Calculated properties

Q: What does r2SCAN give for Pt$_{2}$Ag$_{2}$Au$_{5}$ [No. 2]?
A: The states at Fermi level with spin-orbit coupling is 0.36 per eV per atom.

Q: What does r2SCAN give for ScPtB$_{4}$ [No. 55]?
A: The states at Fermi level with spin-orbit coupling is 0.28 per eV per atom and the cohesive energy with spin-orbit coupling is 6.13 eV/atom.

Q: What does r2SCAN give for SrScMgPt$_{2}$ [No. 119]?
A: The states at Fermi level with spin-orbit coupling is 0.43 per eV per atom.

Q: What does r2SCAN give for Ti$_{6}$IrPd [No. 200]?
A: The states at Fermi level with spin-orbit coupling is 0.75 per eV per atom.

Q: What does r²SCAN+rVV10 give for La$_{8}$Ge$_{3}$AsTe$_{4}$ [No. 166]?
A: The states at Fermi level with spin-orbit coupling is 0.20 per eV per atom.

Q: What does r2SCAN give for Ba$_{6}$RhAu$_{2}$ [No. 58]?
A: The states at Fermi level with spin-orbit coupling is 0.59 per eV per atom.

Q: What does r2SCAN give for TaPt$_{9}$Al$_{2}$ [No. 123]?
A: The states at Fermi level with spin-orbit coupling is 0.39 per eV per atom and the cohesive energy with spin-orbit coupling is 5.82 eV/atom.

Task: estimate the r2SCAN result for Hf$_{3}$MnRu$_{2}$ [No. 123].
Answer: states at Fermi level with spin-orbit coupling 0.36 per eV per atom and cohesive energy with spin-orbit coupling 6.17 eV/atom

Task: estimate the r2SCAN result for Mg$_{3}$Sn$_{2}$ [No. 167].
Answer: states at Fermi level with spin-orbit coupling 0.15 per eV per atom

Q: What does r2SCAN give for CaPtAuAl2 [I4mm]?
A: The states at Fermi level with spin-orbit coupling is 0.46 per eV per atom.

Task: estimate the r2SCAN result for YHfCu$_{2}$Ga$_{2}$ [No. 187].
Answer: states at Fermi level with spin-orbit coupling 0.44 per eV per atom

Task: estimate the r²SCAN+rVV10 result for GaBi [No. 69].
Answer: states at Fermi level with spin-orbit coupling 0.44 per eV per atom